Formula  Theory  Remark  SD over samples of the activation energy for defect diffusion (charge +1, 100–400 °C) [eV]
interstitial H in non-crystalline InGaZnO₄  HISS + transition-state theory with r2SCAN prefactors  a learned potential made the glass; the activation energy is too high, to judge by measurements  0.26